Within PBEsol, magnesium rhodium cobalt silicide (MgRhCoSi) [No. 216] is found to have a compression modulus of 190 GPa.
Mn₆Co₅Pt intermetallic [No. 71] was studied in PBEsol, where its compression modulus equals 217 GPa.
calcium thallium bromide (CaTl₂Br₄) [No. 12] was studied in PBEsol, where its compression modulus equals 13 GPa.
Ta₃TiC₃Si [No. 8] was studied in r2SCAN, where its compression modulus equals 140 GPa.
Within PET-MAD-S 1.6 (machine-learned potential), Y₅ScSiSe₃S₂ [No. 8] is found to have a compression modulus of 76 GPa.
Ag3Pt2Cu3 [C2/m] was studied in PET-OMat-S (machine-learned potential), where its compression modulus equals 139 GPa.
FeCuPt3Pd4 [Fmm2] was studied in SevenNet-0 (machine-learned potential), where its compression modulus equals 166 GPa.
NbAu₅ intermetallic [No. 10] was studied in MACE-MPA-0 (machine-learned potential) (remark: doubtful: it relaxed to a cell whose proportions differ from the given one's by over 8%), where its compression modulus equals 144 GPa.
VCr₃Pt₁₂ intermetallic [No. 229] was studied in r2SCAN, where its compression modulus equals 242 GPa.
BaSn2Te3 [Pmc21] was studied in PET-MAD-S 1.6 (machine-learned potential), where its compression modulus equals 28 GPa.
Within PET-OMAD-S (machine-learned potential), IrRuRh3Pt2 [Cm] is found to have a compression modulus of 309 GPa.
Within PBEsol, manganese cobalt phosphide (MnCo₆P₄) [No. 187] is found to have a compression modulus of 242 GPa.
Within HSEsol, barium strontium magnesium oxide (Ba₂SrMg₃O₆) [No. 5] is found to have a compression modulus of 93 GPa.
Au₅Ag₂In₃ intermetallic [No. 15] was studied in PBEsol, where its compression modulus equals 102 GPa.
Within PBEsol, Pd7SnP2Te2 [I4/mmm] is found to have a compression modulus of 129 GPa.
Ni₇Cu₂ intermetallic [No. 189] was studied in PBEsol, where its compression modulus equals 211 GPa.